* Mo-doped polar orthorhombic (Pca2_1) HfO2 with Mo on 12.5% of the cation sites and compensating vacancies on 6.25% of the cation sites, fully relaxed, single Hf26Mo4O64 SQS: r²SCAN+rVV10 mass per unit volume 9.461 g/cm^3, effective polar phonon frequency 283 1/cm
* wurtzite-structure GaN with 8.33% of its cation sites occupied by Sc, (0001) film, in-plane biaxial strain +1%, a single quasi-random Ga44Sc4N48 configuration: r²SCAN+rVV10 mass per unit volume 5.795 g/cm^3, effective polar phonon frequency perpendicular to c 538 1/cm, effective polar phonon frequency along c 507 1/cm
* monoclinic P21/c ZrO2 with 9.38% cation-site Be doping and 4.69% of O sites vacant for charge compensation, fully relaxed, single Zr29Be3O61 SQS: r²SCAN+rVV10 mass per unit volume 5.416 g/cm^3, effective polar phonon frequency 356 1/cm
* monoclinic P21/c HfO2 with 12.5% cation-site La doping and 3.12% of O sites vacant for charge compensation, fully relaxed, single Hf28La4O62 SQS: r²SCAN+rVV10 mass per unit volume 9.525 g/cm^3, effective polar phonon frequency 319 1/cm